First-principles data

Formula & System & Functional & Remark & Result \\
\hline
defect complex of Si_Al and H near the interface of amorphous Al$_2$O$_3$ on amorphous InGaZnO$_4$ & distance from interface 1 into the amorphous Al$_2$O$_3$: 0.9 Å & DFT-r2SCAN & one site in one model; the passivant doesn't stay bonded at the defect; not checked against measurements & passivation reaction energy (negative if exothermic) exchanging atoms with H2 molecules (Fermi level at mid-gap of amorphous InGaZnO4) -1.60 eV \\
C on Ga's site with added H near the interface of Al2O3 on GaN(0001) & Ga-face GaN(0001)/Al$_2$O$_3$, interface no. 1, 5.9 Å on the GaN side & HISS & one site in one model; the passivant doesn't stay bonded at the defect; not checked against measurements & passivation reaction energy (negative if exothermic) exchanging atoms with H2 molecules (Fermi level at mid-gap of GaN) -0.97 eV \\
an N vacancy with added H near the interface of Si3N4 on Si(001) & 2.1 Å into the amorphous Si3N4 from interface 1 & DFT-HSE06 & one site in one model; a lower state of another sort isn't counted; includes a wider rearrangement of the stack; the defect moves or rebonds away from this site; not checked against measurements & passivation reaction energy (negative if exothermic) exchanging atoms with H2 molecules (Fermi level at mid-gap of Si) -2.78 eV \\
a Si dangling bond (backed by two Si and one O) with added H near the interface of Al-doped HfO2/SiO2 on Si(001) & 0.5 Å into the Si from interface 4, the lower (001) face of Si against SiO2 & DFT-HSE06 & one site in one model; a lower structure may be missing; this method missed its lab check & passivation reaction energy (negative if exothermic) exchanging atoms with H2 molecules (Fermi level at mid-gap of Si) -1.38 eV \\
an O vacancy with added H near the interface of SiO2 on Si0.75Ge0.25(001) strained to Si & 0.3 Å into the Si0.75Ge0.25 from interface 1 & DFT-r2SCAN & one site in one model; not checked against measurements & passivation reaction energy (negative if exothermic) exchanging atoms with H2 molecules (Fermi level at mid-gap of Si0.75Ge0.25) 0.48 eV \\
defect complex of N_O and H near the interface of amorphous Al$_2$O$_3$ on amorphous InGa$_3$Zn$_2$O$_8$ & distance from interface 1 into the amorphous InGa$_3$Zn$_2$O$_8$: 6.3 Å & HISS & one site in one model; includes a wider rearrangement of the stack; an unsure charge correction; the passivant doesn't stay bonded at the defect; not checked against measurements & passivation reaction energy (negative if exothermic) exchanging atoms with H2 molecules (Fermi level at mid-gap of amorphous InGa3Zn2O8) -2.24 eV \\
N vacancy with added H near the interface of Si$_3$N$_4$ on the polar faces of GaN & interface 2, GaN (000$\bar{1}$) (N face)/amorphous Si$_3$N$_4$, d = 1.4 Å into the Si$_3$N$_4$ & DFT-HSE06 & one site in one model; the passivant doesn't stay bonded at the defect; its depth differs with its charge; not checked against measurements & passivation reaction energy (negative if exothermic) exchanging atoms with H2 molecules (Fermi level at mid-gap of GaN) -1.88 eV \\